HSE06 run on CsPt4O8 in C2/m (remark: without scattering by spins) finished: lattice thermal conductivity along the a axis at 300 K from the Boltzmann transport equation with HSE06 = 27.60 W/mK, lattice thermal conductivity κb at 300 K from HSE06 BTE calculations = 42.62 W/mK, κL,c (300 K, BTE, HSE06) = 5.55 W/mK, direction-averaged LTC in the isotopically pure limit at 300 K (phonon BTE at the HSE06 level) = 24.17 W/mK, BTE-calculated κ_latt in the direction of easiest heat flow at 300 K (DFT-HSE06) = 42.62 W/mK
HSE06 run on stannite CuZn2InS4 finished: lattice thermal conductivity along the a axis at 300 K from the Boltzmann transport equation with HSE06 = 13.41 W/mK, lattice thermal conductivity κb at 300 K from HSE06 BTE calculations = 13.41 W/mK, κL,c (300 K, BTE, HSE06) = 13.53 W/mK, phonon mean-free-path at a normalised accumulated thermal conductivity of 0.5 at 300 K (Peierls–Boltzmann equation, HSE06) = 265.6 nm, direction-averaged LTC in the isotopically pure limit at 300 K (phonon BTE at the HSE06 level) = 13.61 W/mK, Γ_4ph/Γ_total of heat-carrying modes (300 K, BTE, HSE06) = 16.7 %
HSE06 run on Ag2MgGeO4 in I-4 finished: lattice thermal conductivity along the a axis at 300 K from the Boltzmann transport equation with HSE06 = 1.07 W/mK, lattice thermal conductivity κb at 300 K from HSE06 BTE calculations = 1.07 W/mK, κL,c (300 K, BTE, HSE06) = 0.90 W/mK, phonon mean-free-path at a normalised accumulated thermal conductivity of 0.5 at 300 K (Peierls–Boltzmann equation, HSE06) = 2.9 nm, direction-averaged LTC in the isotopically pure limit at 300 K (phonon BTE at the HSE06 level) = 1.02 W/mK, Γ_4ph/Γ_total of heat-carrying modes (300 K, BTE, HSE06) = 37.0 %
HSE06 run on Na2Ti6O13 in C2/m finished: lattice thermal conductivity along the a axis at 300 K from the Boltzmann transport equation with HSE06 = 1.33 W/mK, lattice thermal conductivity κb at 300 K from HSE06 BTE calculations = 2.69 W/mK, κL,c (300 K, BTE, HSE06) = 2.42 W/mK, phonon mean-free-path at a normalised accumulated thermal conductivity of 0.5 at 300 K (Peierls–Boltzmann equation, HSE06) = 1.5 nm, direction-averaged LTC in the isotopically pure limit at 300 K (phonon BTE at the HSE06 level) = 2.16 W/mK, Γ_4ph/Γ_total of heat-carrying modes (300 K, BTE, HSE06) = 18.0 %
HSE06 run on ordered CdSe0.25S0.75 in #160 finished: lattice thermal conductivity along the a axis at 300 K from the Boltzmann transport equation with HSE06 = 10.19 W/mK, lattice thermal conductivity κb at 300 K from HSE06 BTE calculations = 10.19 W/mK, κL,c (300 K, BTE, HSE06) = 9.33 W/mK, phonon mean-free-path at a normalised accumulated thermal conductivity of 0.5 at 300 K (Peierls–Boltzmann equation, HSE06) = 215.9 nm, direction-averaged LTC in the isotopically pure limit at 300 K (phonon BTE at the HSE06 level) = 10.18 W/mK, HSE06 four-phonon scattering fraction for heat-carrying modes at 300 K = 31.7 %
HSE06 run on AgGa5S8 in #111 finished: lattice thermal conductivity along the a axis at 300 K from the Boltzmann transport equation with HSE06 = 5.38 W/mK, lattice thermal conductivity κb at 300 K from HSE06 BTE calculations = 5.38 W/mK, κL,c (300 K, BTE, HSE06) = 1.76 W/mK, phonon mean-free-path at a normalised accumulated thermal conductivity of 0.5 at 300 K (Peierls–Boltzmann equation, HSE06) = 37.1 nm, direction-averaged LTC in the isotopically pure limit at 300 K (phonon BTE at the HSE06 level) = 4.23 W/mK, Γ_4ph/Γ_total of heat-carrying modes (300 K, BTE, HSE06) = 13.5 %
HSE06 run on MgBeSe2 in I-42d finished: lattice thermal conductivity along the a axis at 300 K from the Boltzmann transport equation with HSE06 = 20.04 W/mK, lattice thermal conductivity κb at 300 K from HSE06 BTE calculations = 20.04 W/mK, κL,c (300 K, BTE, HSE06) = 17.34 W/mK, phonon mean-free-path at a normalised accumulated thermal conductivity of 0.5 at 300 K (Peierls–Boltzmann equation, HSE06) = 123.6 nm, direction-averaged LTC in the isotopically pure limit at 300 K (phonon BTE at the HSE06 level) = 21.08 W/mK, Γ_4ph/Γ_total of heat-carrying modes (300 K, BTE, HSE06) = 7.4 %
HSE06 run on Cr3(P2O7)2 in #2 (remark: without scattering by spins) finished: lattice thermal conductivity along the a axis at 300 K from the Boltzmann transport equation with HSE06 = 8.16 W/mK, lattice thermal conductivity κb at 300 K from HSE06 BTE calculations = 5.25 W/mK, κL,c (300 K, BTE, HSE06) = 7.76 W/mK, direction-averaged LTC in the isotopically pure limit at 300 K (phonon BTE at the HSE06 level) = 7.10 W/mK, BTE-calculated κ_latt in the direction of easiest heat flow at 300 K (DFT-HSE06) = 8.77 W/mK
HSE06 run on Mo2SiO8 in P2/c finished: lattice thermal conductivity along the a axis at 300 K from the Boltzmann transport equation with HSE06 = 8.24 W/mK, lattice thermal conductivity κb at 300 K from HSE06 BTE calculations = 7.11 W/mK, κL,c (300 K, BTE, HSE06) = 10.87 W/mK, phonon mean-free-path at a normalised accumulated thermal conductivity of 0.5 at 300 K (Peierls–Boltzmann equation, HSE06) = 50.0 nm, direction-averaged LTC in the isotopically pure limit at 300 K (phonon BTE at the HSE06 level) = 8.48 W/mK, Γ_4ph/Γ_total of heat-carrying modes (300 K, BTE, HSE06) = 3.2 %
HSE06 run on NpTi2O6 in #12 (remark: without scattering by spins) finished: lattice thermal conductivity along the a axis at 300 K from the Boltzmann transport equation with HSE06 = 5.04 W/mK, lattice thermal conductivity κb at 300 K from HSE06 BTE calculations = 8.43 W/mK, κL,c (300 K, BTE, HSE06) = 5.21 W/mK, direction-averaged LTC in the isotopically pure limit at 300 K (phonon BTE at the HSE06 level) = 6.35 W/mK, BTE-calculated κ_latt in the direction of easiest heat flow at 300 K (DFT-HSE06) = 8.43 W/mK
HSE06 run on CuSc5Se4 in I4/m (remark: without scattering by electrons; metallic, and in good metals electrons carry most of the heat; the lattice part leaves out scattering by electrons, so may be too high) finished: lattice thermal conductivity along the a axis at 300 K from the Boltzmann transport equation with HSE06 = 13.29 W/mK, lattice thermal conductivity κb at 300 K from HSE06 BTE calculations = 13.29 W/mK, κL,c (300 K, BTE, HSE06) = 17.70 W/mK, direction-averaged LTC in the isotopically pure limit at 300 K (phonon BTE at the HSE06 level) = 15.41 W/mK, BTE-calculated κ_latt in the direction of easiest heat flow at 300 K (DFT-HSE06) = 17.70 W/mK
HSE06 run on Gd2S3-type Sc2O3 in Pnma finished: lattice thermal conductivity along the a axis at 300 K from the Boltzmann transport equation with HSE06 = 4.49 W/mK, lattice thermal conductivity κb at 300 K from HSE06 BTE calculations = 9.90 W/mK, κL,c (300 K, BTE, HSE06) = 4.58 W/mK, phonon mean-free-path at a normalised accumulated thermal conductivity of 0.5 at 300 K (Peierls–Boltzmann equation, HSE06) = 7.3 nm, direction-averaged LTC in the isotopically pure limit at 300 K (phonon BTE at the HSE06 level) = 6.33 W/mK, Γ_4ph/Γ_total of heat-carrying modes (300 K, BTE, HSE06) = 5.0 % [measured: Sc2O3 (Ia-3): thermal conductivity = 18 W/(m K) (single crystal, undoped); Sc2O3 (bixbyite, Ia-3): thermal conductivity = 17 W/(m K) (298 K)]
HSE06 run on CaO3 in #41 finished: lattice thermal conductivity along the a axis at 300 K from the Boltzmann transport equation with HSE06 = 3.07 W/mK, lattice thermal conductivity κb at 300 K from HSE06 BTE calculations = 3.28 W/mK, κL,c (300 K, BTE, HSE06) = 3.08 W/mK, phonon mean-free-path at a normalised accumulated thermal conductivity of 0.5 at 300 K (Peierls–Boltzmann equation, HSE06) = 10.0 nm, direction-averaged LTC in the isotopically pure limit at 300 K (phonon BTE at the HSE06 level) = 3.15 W/mK, Γ_4ph/Γ_total of heat-carrying modes (300 K, BTE, HSE06) = 38.3 %
HSE06 run on ZnInON in #29 finished: lattice thermal conductivity along the a axis at 300 K from the Boltzmann transport equation with HSE06 = 27.04 W/mK, lattice thermal conductivity κb at 300 K from HSE06 BTE calculations = 25.03 W/mK, κL,c (300 K, BTE, HSE06) = 29.89 W/mK, phonon mean-free-path at a normalised accumulated thermal conductivity of 0.5 at 300 K (Peierls–Boltzmann equation, HSE06) = 181.7 nm, direction-averaged LTC in the isotopically pure limit at 300 K (phonon BTE at the HSE06 level) = 28.30 W/mK, Γ_4ph/Γ_total of heat-carrying modes (300 K, BTE, HSE06) = 6.6 %
HSE06 run on BiGaO3 in #54 finished: lattice thermal conductivity along the a axis at 300 K from the Boltzmann transport equation with HSE06 = 4.32 W/mK, lattice thermal conductivity κb at 300 K from HSE06 BTE calculations = 2.78 W/mK, κL,c (300 K, BTE, HSE06) = 1.66 W/mK, phonon mean-free-path at a normalised accumulated thermal conductivity of 0.5 at 300 K (Peierls–Boltzmann equation, HSE06) = 11.1 nm, direction-averaged LTC in the isotopically pure limit at 300 K (phonon BTE at the HSE06 level) = 2.94 W/mK, Γ_4ph/Γ_total of heat-carrying modes (300 K, BTE, HSE06) = 12.9 %
HSE06 run on Li5NbO5 in #12 finished: lattice thermal conductivity along the a axis at 300 K from the Boltzmann transport equation with HSE06 = 2.30 W/mK, lattice thermal conductivity κb at 300 K from HSE06 BTE calculations = 5.41 W/mK, κL,c (300 K, BTE, HSE06) = 2.50 W/mK, phonon mean-free-path at a normalised accumulated thermal conductivity of 0.5 at 300 K (Peierls–Boltzmann equation, HSE06) = 5.7 nm, direction-averaged LTC in the isotopically pure limit at 300 K (phonon BTE at the HSE06 level) = 3.43 W/mK, Γ_4ph/Γ_total of heat-carrying modes (300 K, BTE, HSE06) = 19.7 %
HSE06 run on Sr4HfO6 in #167 finished: lattice thermal conductivity along the a axis at 300 K from the Boltzmann transport equation with HSE06 = 2.23 W/mK, lattice thermal conductivity κb at 300 K from HSE06 BTE calculations = 2.23 W/mK, κL,c (300 K, BTE, HSE06) = 3.38 W/mK, phonon mean-free-path at a normalised accumulated thermal conductivity of 0.5 at 300 K (Peierls–Boltzmann equation, HSE06) = 15.7 nm, direction-averaged LTC in the isotopically pure limit at 300 K (phonon BTE at the HSE06 level) = 2.61 W/mK, Γ_4ph/Γ_total of heat-carrying modes (300 K, BTE, HSE06) = 9.8 %
HSE06 run on Al2Ge2O7 in #15 finished: lattice thermal conductivity along the a axis at 300 K from the Boltzmann transport equation with HSE06 = 12.70 W/mK, lattice thermal conductivity κb at 300 K from HSE06 BTE calculations = 12.90 W/mK, κL,c (300 K, BTE, HSE06) = 12.32 W/mK, phonon mean-free-path at a normalised accumulated thermal conductivity of 0.5 at 300 K (Peierls–Boltzmann equation, HSE06) = 115.0 nm, direction-averaged LTC in the isotopically pure limit at 300 K (phonon BTE at the HSE06 level) = 12.88 W/mK, Γ_4ph/Γ_total of heat-carrying modes (300 K, BTE, HSE06) = 9.6 %
HSE06 run on Y2TiO5 in #62 finished: lattice thermal conductivity along the a axis at 300 K from the Boltzmann transport equation with HSE06 = 2.91 W/mK, lattice thermal conductivity κb at 300 K from HSE06 BTE calculations = 3.82 W/mK, κL,c (300 K, BTE, HSE06) = 2.15 W/mK, phonon mean-free-path at a normalised accumulated thermal conductivity of 0.5 at 300 K (Peierls–Boltzmann equation, HSE06) = 5.2 nm, direction-averaged LTC in the isotopically pure limit at 300 K (phonon BTE at the HSE06 level) = 3.00 W/mK, HSE06 four-phonon scattering fraction for heat-carrying modes at 300 K = 13.1 %
HSE06 run on chalcopyrite ZnSiAs2 in I-42d finished: lattice thermal conductivity along the a axis at 300 K from the Boltzmann transport equation with HSE06 = 21.24 W/mK, lattice thermal conductivity κb at 300 K from HSE06 BTE calculations = 21.24 W/mK, κL,c (300 K, BTE, HSE06) = 20.70 W/mK, phonon mean-free-path at a normalised accumulated thermal conductivity of 0.5 at 300 K (Peierls–Boltzmann equation, HSE06) = 271.6 nm, direction-averaged LTC in the isotopically pure limit at 300 K (phonon BTE at the HSE06 level) = 21.85 W/mK, Γ_4ph/Γ_total of heat-carrying modes (300 K, BTE, HSE06) = 9.0 % [measured: thermal conductivity = 0.14 W/(cm K), or 14 W/(m K) (300 K)]
HSE06 run on CuTaO3 in #12 finished: lattice thermal conductivity along the a axis at 300 K from the Boltzmann transport equation with HSE06 = 4.54 W/mK, lattice thermal conductivity κb at 300 K from HSE06 BTE calculations = 3.53 W/mK, κL,c (300 K, BTE, HSE06) = 4.74 W/mK, phonon mean-free-path at a normalised accumulated thermal conductivity of 0.5 at 300 K (Peierls–Boltzmann equation, HSE06) = 67.6 nm, direction-averaged LTC in the isotopically pure limit at 300 K (phonon BTE at the HSE06 level) = 4.34 W/mK, Γ_4ph/Γ_total of heat-carrying modes (300 K, BTE, HSE06) = 11.7 %
HSE06 run on Sr4PtO6 in #167 finished: lattice thermal conductivity along the a axis at 300 K from the Boltzmann transport equation with HSE06 = 3.13 W/mK, lattice thermal conductivity κb at 300 K from HSE06 BTE calculations = 3.13 W/mK, κL,c (300 K, BTE, HSE06) = 3.61 W/mK, phonon mean-free-path at a normalised accumulated thermal conductivity of 0.5 at 300 K (Peierls–Boltzmann equation, HSE06) = 18.1 nm, direction-averaged LTC in the isotopically pure limit at 300 K (phonon BTE at the HSE06 level) = 3.30 W/mK, Γ_4ph/Γ_total of heat-carrying modes (300 K, BTE, HSE06) = 6.0 %
HSE06 run on ZnAlPS in #160 finished: lattice thermal conductivity along the a axis at 300 K from the Boltzmann transport equation with HSE06 = 23.29 W/mK, lattice thermal conductivity κb at 300 K from HSE06 BTE calculations = 23.29 W/mK, κL,c (300 K, BTE, HSE06) = 19.73 W/mK, phonon mean-free-path at a normalised accumulated thermal conductivity of 0.5 at 300 K (Peierls–Boltzmann equation, HSE06) = 167.9 nm, direction-averaged LTC in the isotopically pure limit at 300 K (phonon BTE at the HSE06 level) = 22.95 W/mK, Γ_4ph/Γ_total of heat-carrying modes (300 K, BTE, HSE06) = 8.3 %
HSE06 run on M'-type gadolinium orthotantalate (remark: without scattering by spins) finished: lattice thermal conductivity along the a axis at 300 K from the Boltzmann transport equation with HSE06 = 7.14 W/mK, lattice thermal conductivity κb at 300 K from HSE06 BTE calculations = 4.34 W/mK, κL,c (300 K, BTE, HSE06) = 7.16 W/mK, direction-averaged LTC in the isotopically pure limit at 300 K (phonon BTE at the HSE06 level) = 6.28 W/mK, BTE-calculated κ_latt in the direction of easiest heat flow at 300 K (DFT-HSE06) = 7.86 W/mK
HSE06 run on Li2CdSnS4 in Pmn21 finished: lattice thermal conductivity along the a axis at 300 K from the Boltzmann transport equation with HSE06 = 8.15 W/mK, lattice thermal conductivity κb at 300 K from HSE06 BTE calculations = 3.53 W/mK, κL,c (300 K, BTE, HSE06) = 6.21 W/mK, phonon mean-free-path at a normalised accumulated thermal conductivity of 0.5 at 300 K (Peierls–Boltzmann equation, HSE06) = 97.8 nm, direction-averaged LTC in the isotopically pure limit at 300 K (phonon BTE at the HSE06 level) = 6.13 W/mK, Γ_4ph/Γ_total of heat-carrying modes (300 K, BTE, HSE06) = 11.5 %
HSE06 run on Ga2V3O8 in #15 (remark: without scattering by spins) finished: lattice thermal conductivity along the a axis at 300 K from the Boltzmann transport equation with HSE06 = 21.96 W/mK, lattice thermal conductivity κb at 300 K from HSE06 BTE calculations = 14.57 W/mK, κL,c (300 K, BTE, HSE06) = 22.87 W/mK, direction-averaged LTC in the isotopically pure limit at 300 K (phonon BTE at the HSE06 level) = 19.89 W/mK, BTE-calculated κ_latt in the direction of easiest heat flow at 300 K (DFT-HSE06) = 23.30 W/mK
HSE06 run on MnSb2O4 in #135 (remark: without scattering by spins) finished: lattice thermal conductivity along the a axis at 300 K from the Boltzmann transport equation with HSE06 = 1.95 W/mK, lattice thermal conductivity κb at 300 K from HSE06 BTE calculations = 1.95 W/mK, κL,c (300 K, BTE, HSE06) = 3.21 W/mK, direction-averaged LTC in the isotopically pure limit at 300 K (phonon BTE at the HSE06 level) = 2.38 W/mK, BTE-calculated κ_latt in the direction of easiest heat flow at 300 K (DFT-HSE06) = 3.21 W/mK
HSE06 run on Ca2BiMnO6 in #36 (remark: without scattering by spins) finished: lattice thermal conductivity along the a axis at 300 K from the Boltzmann transport equation with HSE06 = 1.84 W/mK, lattice thermal conductivity κb at 300 K from HSE06 BTE calculations = 0.90 W/mK, κL,c (300 K, BTE, HSE06) = 2.89 W/mK, direction-averaged LTC in the isotopically pure limit at 300 K (phonon BTE at the HSE06 level) = 1.88 W/mK, BTE-calculated κ_latt in the direction of easiest heat flow at 300 K (DFT-HSE06) = 2.89 W/mK
HSE06 run on pyrochlore yttrium digermanate finished: lattice thermal conductivity along the a axis at 300 K from the Boltzmann transport equation with HSE06 = 6.54 W/mK, lattice thermal conductivity κb at 300 K from HSE06 BTE calculations = 6.54 W/mK, κL,c (300 K, BTE, HSE06) = 6.54 W/mK, phonon mean-free-path at a normalised accumulated thermal conductivity of 0.5 at 300 K (Peierls–Boltzmann equation, HSE06) = 50.7 nm, direction-averaged LTC in the isotopically pure limit at 300 K (phonon BTE at the HSE06 level) = 6.57 W/mK, Γ_4ph/Γ_total of heat-carrying modes (300 K, BTE, HSE06) = 9.8 %
HSE06 run on Zn2TaN3 in #36 finished: lattice thermal conductivity along the a axis at 300 K from the Boltzmann transport equation with HSE06 = 20.47 W/mK, lattice thermal conductivity κb at 300 K from HSE06 BTE calculations = 21.11 W/mK, κL,c (300 K, BTE, HSE06) = 24.01 W/mK, phonon mean-free-path at a normalised accumulated thermal conductivity of 0.5 at 300 K (Peierls–Boltzmann equation, HSE06) = 116.7 nm, direction-averaged LTC in the isotopically pure limit at 300 K (phonon BTE at the HSE06 level) = 22.76 W/mK, Γ_4ph/Γ_total of heat-carrying modes (300 K, BTE, HSE06) = 6.5 %
HSE06 run on Ca2Zr3O8 in C2/m finished: lattice thermal conductivity along the a axis at 300 K from the Boltzmann transport equation with HSE06 = 4.80 W/mK, lattice thermal conductivity κb at 300 K from HSE06 BTE calculations = 6.79 W/mK, κL,c (300 K, BTE, HSE06) = 7.42 W/mK, phonon mean-free-path at a normalised accumulated thermal conductivity of 0.5 at 300 K (Peierls–Boltzmann equation, HSE06) = 41.1 nm, direction-averaged LTC in the isotopically pure limit at 300 K (phonon BTE at the HSE06 level) = 6.29 W/mK, Γ_4ph/Γ_total of heat-carrying modes (300 K, BTE, HSE06) = 4.3 %
HSE06 run on Sm2MgPtO6 in #14 finished: lattice thermal conductivity along the a axis at 300 K from the Boltzmann transport equation with HSE06 = 5.41 W/mK, lattice thermal conductivity κb at 300 K from HSE06 BTE calculations = 5.78 W/mK, κL,c (300 K, BTE, HSE06) = 5.67 W/mK, phonon mean-free-path at a normalised accumulated thermal conductivity of 0.5 at 300 K (Peierls–Boltzmann equation, HSE06) = 53.4 nm, direction-averaged LTC in the isotopically pure limit at 300 K (phonon BTE at the HSE06 level) = 5.63 W/mK, Γ_4ph/Γ_total of heat-carrying modes (300 K, BTE, HSE06) = 7.6 %